Calculated properties

Al₂YLaO₆ (Imm2) (uniaxially strained by +1.6% along [100]) was studied in r²SCAN, where its electron effective mass equals 0.76 electron masses.
Within GGA-PBEsol, Bi₅AlBa₂ (I4mm) is found to have a formation energy of -0.45 eV per atom.
NbRh2Al6 (Fmmm) was studied in MACE-MPA-0 (machine-learned potential) (remark: without LO-TO splitting), where its highest zone-center phonon equals 365 cm⁻¹.
AgCuSb₂Se₄ (Pmn2₁) was studied in r²SCAN, where its formation energy equals -0.23 eV per atom.
Within PBEsol+SOC, AlB2-type PuB2 (P6/mmm) (+2% uniaxial strain along [0001]) (remark: not the ground state) is found to have a density of states within about 0.2 eV of the Fermi level of 1.351 states/eV per atom, a largest spin moment on one atom of 3.169 μB and a largest orbital moment on one atom, in size of 1.708 μB.
BiMg₂SbO₆ (R3̄) was studied in MACE-MPA-0 (machine-learned potential), where its lowest optical phonon at the zone centre (negative if imaginary) equals 85.22 cm⁻¹.
Within LDA, Al₂MgGeN₄ (I4̄2m) is found to have a volume of 10.8 Å³ per atom.
AgCuCdSiTe4 (I-4) (+1.6% biaxial strain in the (001) plane, other dimensions held) was studied in HSE, where its theoretical smallest direct gap equals 1.051 eV, its energy relative to the unstrained cell equals 4.920 meV/atom and its mean in-plane stress, positive in tension equals 1.493 GPa.